DFT results

With r2SCAN+rVV10 shifted to the HSE06 gap, we obtain for K3HBr2 in P-3m1 a photon energy at which the direct absorption coefficient reaches 1 μm⁻¹ of 5.10 eV, a calculated absorption onset relative to the band gap of 0.50 eV, a photon energy at which the direct absorption coefficient reaches 10 μm⁻¹ of 5.22 eV, a direct-transition absorption coefficient α(589 nm) of 0.00 per μm and a η$_{max}$ of an ideal 0.5 μm thick solar cell (direct transitions only) of 0.0 %.
With r2SCAN shifted to the HSE06 gap, we obtain for Na4AgF5 in Immm a photon energy at which the direct absorption coefficient reaches 1 μm⁻¹ of 5.04 eV, a calculated absorption onset relative to the band gap of 1.37 eV, a photon energy at which the direct absorption coefficient reaches 10 μm⁻¹ of 7.04 eV, a direct-transition absorption coefficient α(589 nm) of 0.00 per μm and a η$_{max}$ of an ideal 0.5 μm thick solar cell (direct transitions only) of 0.0 %.
Calculations on LaBr$_2$F in R3m, #160 with r2SCAN+rVV10 shifted to the HSE06 gap yield a photon energy at which the direct absorption coefficient reaches 1 μm⁻¹ of 5.11 eV, a calculated absorption onset relative to the band gap of 0.21 eV, a photon energy at which the direct absorption coefficient reaches 10 μm⁻¹ of 5.39 eV, a direct-transition absorption coefficient α(589 nm) of 0.00 per μm and a η$_{max}$ of an ideal 0.5 μm thick solar cell (direct transitions only) of 0.0 %.
With r2SCAN shifted to the HSE06 gap, we obtain for La2TeO6 in P321 a photon energy at which the direct absorption coefficient reaches 1 μm⁻¹ of 5.35 eV, a calculated absorption onset relative to the band gap of 0.62 eV, a photon energy at which the direct absorption coefficient reaches 10 μm⁻¹ of 5.85 eV, a direct-transition absorption coefficient α(589 nm) of 0.00 per μm and a η$_{max}$ of an ideal 0.5 μm thick solar cell (direct transitions only) of 0.0 %.
Calculations on BiSrF$_5$ in C2/c, #15 with r2SCAN shifted to the HSE06 gap yield a photon energy at which the direct absorption coefficient reaches 1 μm⁻¹ of 6.25 eV, a calculated absorption onset relative to the band gap of 0.23 eV, a photon energy at which the direct absorption coefficient reaches 10 μm⁻¹ of 6.39 eV, a direct-transition absorption coefficient α(589 nm) of 0.00 per μm and a η$_{max}$ of an ideal 0.5 μm thick solar cell (direct transitions only) of 0.0 %.
Calculations on CrMgSi$_2$O$_6$ in Pbca, #61 with r2SCAN+U shifted to the HSE06 gap yield a photon energy at which the direct absorption coefficient reaches 1 μm⁻¹ of 3.85 eV, a calculated absorption onset relative to the band gap of 0.01 eV, a photon energy at which the direct absorption coefficient reaches 10 μm⁻¹ of 7.25 eV, a direct-transition absorption coefficient α(589 nm) of 0.00 per μm and a η$_{max}$ of an ideal 0.5 μm thick solar cell (direct transitions only) of 0.1 %.
Calculations on Ta$_6$Cs$_8$O$_{19}$ in I4/m, #87 with r2SCAN shifted to the HSE06 gap yield a photon energy at which the direct absorption coefficient reaches 1 μm⁻¹ of 5.50 eV, a calculated absorption onset relative to the band gap of 0.47 eV, a photon energy at which the direct absorption coefficient reaches 10 μm⁻¹ of 5.62 eV, a direct-transition absorption coefficient α(589 nm) of 0.00 per μm and a η$_{max}$ of an ideal 0.5 μm thick solar cell (direct transitions only) of 0.0 %.
With r2SCAN+U shifted to the HSE06 gap, we obtain for Li5FeSi2O8 in C2 a photon energy at which the direct absorption coefficient reaches 1 μm⁻¹ of 4.12 eV, a calculated absorption onset relative to the band gap of 0.10 eV, a photon energy at which the direct absorption coefficient reaches 10 μm⁻¹ of 4.44 eV, a direct-transition absorption coefficient α(589 nm) of 0.00 per μm and a η$_{max}$ of an ideal 0.5 μm thick solar cell (direct transitions only) of 0.0 %.